formula & symmetry & method & computed electronic band gap [eV] \\
\hline
BaAgCuSiSe4 & I-4 & HSEsol & 1.50 \\